According to optB86b-vdW on r2SCAN geometries, dissolved Ir in Pd2Si (space group P-62m) (rich limits set by the pure elements or spontaneous vacancies, ignoring other compounds) (remark: the same calculation in r2SCAN missed its lab check) has an equilibrium activation energy for diffusion by the Pd vacancy mechanism, relative to its most stable site (Pd-rich limit) of 2.87 eV and a Q (V_Pd mechanism, equilibrium, Si-rich, from the most stable site) of 1.86 eV.